TiPd9Al2 [P4/mmm], Pt substituting for Pd (site 3 of 4), 1 in 36 | r2SCAN+SOC | N(E) within ~0.4 eV of EF 0.586 states/eV per atom
RhCu8 [I4/mmm, tetragonal], Li_Cu center (next to 10 Cu and 2 Rh), 1 out of 24 | DFT-PBEsol | N(E) within ~0.4 eV of EF 0.463 states/eV per atom
Sc5Ga2Te [Fmmm, orthorhombic], Vac_Sc^{0} center (12-fold site), supercell size: 32 atoms | DFT-PBEsol | N(E) within ~0.4 eV of EF 1.170 states/eV per atom
Mg14MnGa [P-6m2], neutral Ga-on-Mg antisite (next to 1 Ga, 10 Mg and 1 Mn), 48-atom cell | DFT-r2SCAN | N(E) within ~0.4 eV of EF 0.392 states/eV per atom | spin polarisation near the Fermi level -16.84 % | maximum site-projected spin moment 4.367 Bohr magnetons